the reaction CHCNC* → CHC* + CN* on Ru(10-15) was studied in harmonic transition-state theory on RPBE//rev-vdW-DF2, where its log10 of the forward rate constant in s⁻¹ (200 °C) equals 9.9, its log10 of the forward rate constant in s⁻¹ (300 °C) equals 10.7, its log10 of the forward rate constant in s⁻¹ (400 °C) equals 11.2 and its log10 of the backward rate constant in s⁻¹ (300 °C, per site at unit coverages) equals -6.6.
Al(CH3)2Br* → Al(CH3)2* + Br* on Mo(111) was studied in harmonic transition-state theory on rev-vdW-DF2 (remark: this method missed its lab check on barriers), where its log10 of the forward rate constant in s⁻¹ (200 °C) equals 10.3, its log10 of the forward rate constant in s⁻¹ (300 °C) equals 10.6, its log10 of the forward rate constant in s⁻¹ (400 °C) equals 10.9, its log10 of the backward rate constant in s⁻¹ (300 °C, per site at unit coverages) equals 8.1 and its log10 of the reaction probability per collision from the gas (300 °C) equals 0.0.
scission of surface-bound CHC(CF3)O into surface-bound CF3CO and CH on Ir(211) was studied in harmonic transition-state theory on optB88-vdW//rev-vdW-DF2 (remark: the same calculation in rev-vdW-DF2 missed its lab check on barriers), where its log10 of the forward rate constant in s⁻¹ (200 °C) equals 3.5, its log10 of the forward rate constant in s⁻¹ (300 °C) equals 5.2, its log10 of the forward rate constant in s⁻¹ (400 °C) equals 6.4 and its log10 of the backward rate constant in s⁻¹ (300 °C, per site at unit coverages) equals 0.3.
the surface step CH2C(O)CHCHCHC* + O* → CH2C(O)CCHCHC* + OH* on the (211) face of rhodium was studied in harmonic transition-state theory on RPBE//rev-vdW-DF2, where its log10 of the forward rate constant in s⁻¹ (200 °C, per site at unit coverages) equals -0.4, its log10 of the forward rate constant in s⁻¹ (300 °C, per site at unit coverages) equals 1.9, its log10 of the forward rate constant in s⁻¹ (400 °C, per site at unit coverages) equals 3.5 and its log10 of the backward rate constant in s⁻¹ (300 °C, per site at unit coverages) equals 0.0.
Within harmonic transition-state theory on optB88-vdW//rev-vdW-DF2, the surface reaction NH3* + Cl* → NH2* + HCl* on the Al-terminated (001) surface of θ-CuAl2 (remark: the same calculation in rev-vdW-DF2 missed its lab check on barriers; a lower minimum lies just before the saddle) is found to have a log10 of the forward rate constant in s⁻¹ (200 °C, per site at unit coverages) of -3.7, a log10 of the forward rate constant in s⁻¹ (300 °C, per site at unit coverages) of -0.9 and a log10 of the forward rate constant in s⁻¹ (400 °C, per site at unit coverages) of 1.1.
the reaction Pt(MeCp)* + H* → Pt* + MeCpH* on Pt(111) (MeCpH: 1-methylcyclopentadiene) was studied in harmonic transition-state theory on RPBE//rev-vdW-DF2, where its log10 of the forward rate constant in s⁻¹ (200 °C, per site at unit coverages) equals -10.0, its log10 of the forward rate constant in s⁻¹ (300 °C, per site at unit coverages) equals -6.3, its log10 of the forward rate constant in s⁻¹ (400 °C, per site at unit coverages) equals -3.8 and its log10 of the backward rate constant in s⁻¹ (300 °C, per site at unit coverages) equals 5.0.